First-principles data

Q: What does r2SCAN meta-GGA give for a Zn atom (neighbours O at 1.85, 1.95 and 1.96 Å; nearest metal Ga at 3.01 Å; 2.14 Å from the defect) at an O vacancy (charge +1; the missing O was bonded to 1 Ga and 2 Zn; nearest metals Ga at 1.7 Å, Zn at 2.0 Å, Zn at 2.1 Å, Zn at 2.9 Å and Zn at 3.8 Å) in gallium zinc oxide (amorphous, 1 Ga per 1 Zn) (remark: not checked against measurements; a learned potential made the glass; the isotropic part lacks core polarization; this form is never the stable one in HSE06)?
A: The ⁶⁷Zn isotropic hyperfine parameter A$_{iso}$ is -3.0 MHz, the smallest-magnitude principal value of the ⁶⁷Zn hyperfine tensor is 4.2 MHz, the intermediate-magnitude principal value of the ⁶⁷Zn hyperfine tensor is -5.1 MHz and the ⁶⁷Zn HFC tensor principal value of greatest magnitude is -8.1 MHz.

Q: What does LAK on r²SCAN geometries give for a Zn atom (neighbours O at 1.89, 1.94, 1.95 and 1.96 Å; nearest metal Ga at 3.06 Å; 3.94 Å from the defect) at an O vacancy holding one H (charge 0; as H on metal; the missing O was bonded to 3 Ga; nearest metals Ga at 1.7 Å, Ga at 1.9 Å, Ga at 2.1 Å, Zn at 2.6 Å and Zn at 3.4 Å) in gallium zinc oxide (amorphous, 1 Ga per 2 Zn) (remark: not checked against measurements; a learned potential made the glass; it may ionize in a larger cell; the isotropic part lacks core polarization; this form is never the stable one in HSE06)?
A: The ⁶⁷Zn isotropic hyperfine parameter A$_{iso}$ is 10.3 MHz, the smallest-magnitude principal value of the ⁶⁷Zn hyperfine tensor is 9.5 MHz, the intermediate-magnitude principal value of the ⁶⁷Zn hyperfine tensor is 9.6 MHz and the ⁶⁷Zn HFC tensor principal value of greatest magnitude is 11.7 MHz.

Q: What does LAK on r²SCAN geometries give for a Zn atom (neighbours O at 1.90, 1.95 and 2.06 Å; H at 1.64 Å; nearest metal Zn at 2.82 Å; 1.64 Å from the defect) at an O vacancy holding one H (charge 0; as H on metal; the missing O was bonded to 1 Ga and 2 Zn; nearest metals Ga at 1.8 Å, Zn at 1.9 Å, Zn at 2.1 Å, Zn at 2.8 Å and Zn at 3.8 Å) in a-InGaZnO$_4$ at a low density of 5.24 g/cm³ (remark: not checked against measurements; a learned potential made the glass; it may ionize in a larger cell; the isotropic part lacks core polarization; this form is never the stable one in HSE06)?
A: The ⁶⁷Zn isotropic hyperfine parameter A$_{iso}$ is 36.4 MHz, the smallest-magnitude principal value of the ⁶⁷Zn hyperfine tensor is 32.6 MHz, the intermediate-magnitude principal value of the ⁶⁷Zn hyperfine tensor is 34.3 MHz and the ⁶⁷Zn HFC tensor principal value of greatest magnitude is 42.4 MHz.

Task: estimate the r2SCAN meta-GGA result for a Zn atom (neighbours O at 2.03, 2.04, 2.04 and 2.27 Å; nearest metal Zn at 2.89 Å; 2.03 Å from the defect) at an O vacancy (charge +1; the missing O was bonded to 1 Ga and 3 Zn; nearest metals Zn at 1.7 Å, Zn at 2.0 Å, Zn at 2.6 Å, Ga at 2.7 Å and Ga at 3.4 Å) in amorphous In-Ga-Zn oxide (In:Ga:Zn = 1:3:6) (remark: not checked against measurements; a learned potential made the glass; the isotropic part lacks core polarization; this form is never the stable one in HSE06).
Answer: ⁶⁷Zn isotropic hyperfine parameter A$_{iso}$ 122 MHz, smallest-magnitude principal value of the ⁶⁷Zn hyperfine tensor 116 MHz, intermediate-magnitude principal value of the ⁶⁷Zn hyperfine tensor 119 MHz and ⁶⁷Zn HFC tensor principal value of greatest magnitude 132 MHz